Computed values

1. dimerized Si(100)-(2×1) with one terminal Si-Cl bond per dimer atom, etch step (*Si)2(*SiCl)SiCl → the surface without it + SiCl2(g) (SiCl2 leaving, with its neighbour's Cl; doped with As; As in place of a subsurface Si, two bonds from the site), in-plane cell area of 1.18 nm²: r2SCAN+rVV10 (remark: the saddle covers only part of the step; so low a frequency is only rough) lower bound on the imaginary frequency of the transition state 54 cm-1